PBE predicts that the (001) surface of CdSnO3 (Pnma, No. 62) (5.6 Å slab) has a surface energy per unit area of 0.96 J/m^2.

MACE-MPA-0 (machine-learned potential) predicts that the (001) surface of eta-AuSn4 (Ccce, No. 68) (6.4 Å slab) has a surface energy per unit area of 0.37 J/m^2.